DFT results

CuZr3C [Cmcm, orthorhombic] by r2SCAN => elastic constant (C11) 268 GPa, elastic constant (C12) 98.7 GPa, elastic constant (C13) 81.7 GPa, elastic constant (C22) 194 GPa, elastic constant (C23) 81.9 GPa, elastic constant (C33) 270 GPa
ScNiIn [P-62m] by r2SCAN => elastic constant (C11) 161 GPa, elastic constant (C12) 81.5 GPa, elastic constant (C13) 91.1 GPa, elastic constant (C33) 119 GPa, elastic constant (C44) 60.5 GPa
CrAl19O30 [P1, triclinic] by r2SCAN+U => elastic constant (C11) 493 GPa, elastic constant (C12) 138 GPa, elastic constant (C13) 148 GPa, elastic constant (C22) 479 GPa, elastic constant (C23) 126 GPa, elastic constant (C33) 502 GPa
Sr3BiP [Pnma] by r2SCAN+rVV10 => elastic constant (C44) 16.4 GPa, elastic constant (C55) 22.0 GPa, elastic constant (C66) 21.1 GPa
InYS3 [P21/m, monoclinic] by r2SCAN+rVV10 => elastic constant (C11) 52.4 GPa, elastic constant (C12) 19.0 GPa, elastic constant (C13) 32.9 GPa, elastic constant (C22) 80.1 GPa, elastic constant (C23) 28.7 GPa, elastic constant (C33) 70.4 GPa
Zn3AgCa4 [Pmm2, orthorhombic] by r2SCAN => elastic constant (C11) 41.3 GPa, elastic constant (C12) 30.4 GPa, elastic constant (C13) 28.4 GPa, elastic constant (C22) 60.4 GPa, elastic constant (C23) 27.6 GPa, elastic constant (C33) 51.9 GPa
PdTe [R-3m, rhombohedral] by r2SCAN+rVV10 => elastic constant (C11) 104 GPa, elastic constant (C12) 74.1 GPa, elastic constant (C13) 43.5 GPa, elastic constant (C33) 65.1 GPa, elastic constant (C44) 20.5 GPa, elastic constant (C14) 7.8 GPa
Nb2MnRu [P4/mmm] by r2SCAN => elastic constant (C11) 390 GPa, elastic constant (C12) 164 GPa, elastic constant (C13) 174 GPa, elastic constant (C33) 385 GPa, elastic constant (C44) 73.5 GPa, elastic constant (C66) 77.4 GPa
PdSr2Ge [Amm2, orthorhombic] by r2SCAN => elastic constant (C11) 64.0 GPa, elastic constant (C12) 20.8 GPa, elastic constant (C13) 35.0 GPa, elastic constant (C22) 65.3 GPa, elastic constant (C23) 28.7 GPa, elastic constant (C33) 64.6 GPa
Ir2V3Ti3 [Pmm2, orthorhombic] by r2SCAN => elastic constant (C44) 85.0 GPa, elastic constant (C55) 73.6 GPa, elastic constant (C66) 79.5 GPa
Rb2Mo3As3 [P-6m2] by r2SCAN+rVV10 => elastic constant (C11) 56.3 GPa, elastic constant (C12) 20.3 GPa, elastic constant (C13) 15.8 GPa, elastic constant (C33) 215 GPa, elastic constant (C44) 18.4 GPa
Lu2Ba3O6 [I4/mmm, tetragonal] by r2SCAN => elastic constant (C11) 147 GPa, elastic constant (C12) 96.1 GPa, elastic constant (C13) 59.8 GPa, elastic constant (C33) 149 GPa, elastic constant (C44) 39.5 GPa, elastic constant (C66) 68.9 GPa
BeAlSiO5H [P21/c, monoclinic] by r2SCAN => elastic constant (C46) 12.8 GPa
Sn3AlIn2Au4 [P3m1, trigonal] by r2SCAN => elastic constant (C11) 104 GPa, elastic constant (C12) 73.5 GPa, elastic constant (C13) 57.4 GPa, elastic constant (C33) 134 GPa, elastic constant (C44) 17.5 GPa, elastic constant (C14) -1.2 GPa
Cu2Al6O5(BO3)4 [Cm] by r2SCAN => elastic constant (C44) 86.4 GPa, elastic constant (C55) 94.0 GPa, elastic constant (C66) 83.4 GPa, elastic constant (C15) -0.9 GPa, elastic constant (C25) -2.0 GPa, elastic constant (C35) -3.6 GPa
Ga3MnMg2 [Cmcm, orthorhombic] by r2SCAN => elastic constant (C11) 101 GPa, elastic constant (C12) 40.1 GPa, elastic constant (C13) 37.0 GPa, elastic constant (C22) 135 GPa, elastic constant (C23) 19.2 GPa, elastic constant (C33) 140 GPa